Simulation summary

At the r2SCAN meta-GGA level, OTi3Zn2(111) (space group P4132) shows a surface formation energy of 1.98 J/m^2.